Compound, Symmetry, Case, Theory, Chemical isomer shift of Ir relative to iridium metal [mm/s]
ZnIr2ZrLa, I-4m2, Ir-193 Moessbauer spectrometry, r²SCAN, 2.09
IrSr2K3O6, C2/m, Ir-193 Moessbauer spectrometry, r²SCAN, -0.42
Ir3CaSi2, P6/mmm, Ir-193 Moessbauer spectrometry, r²SCAN, -0.14
Al4IrRh, C2/m, Ir-193 Moessbauer spectrometry, r²SCAN, -0.08
Mg2IrZn, Cmcm, 193Ir Mössbauer spectrum, r²SCAN, 0.18
PtIr2Mg8, Immm, Ir-193 Moessbauer spectrometry, r²SCAN, 1.07
CrRh6Ir2, C2/m, 193Ir Mössbauer spectrum, r²SCAN, 0.76
IrSnSe3, P21/m, Ir-193 Moessbauer spectrometry, r²SCAN+rVV10, -0.82
Ir4Co3Fe, I4/mmm, Ir-193 Moessbauer spectrometry, r²SCAN, 0.62
BaIrGeBi, P4/nmm, Ir-193 Moessbauer spectrometry, r²SCAN+rVV10, -0.44
IrMgAgCl6, P-31c, Ir-193 Moessbauer spectrometry, r²SCAN, -2.07
YTaIr2Al, I-4m2, 193Ir Mössbauer spectrum, r²SCAN, 2.19
IrTi6Se2, P-62m, Ir-193 Moessbauer spectrometry, r²SCAN, 2.95
Al5IrHf, P4/mmm, Ir-193 Moessbauer spectrometry, r²SCAN, 0.60
Ca6IrAg5, Cmmm, 193Ir Mössbauer spectrum, r²SCAN, 1.66
Sr2LaIr, Amm2, 193Ir Mössbauer spectrum, r²SCAN+rVV10, 2.94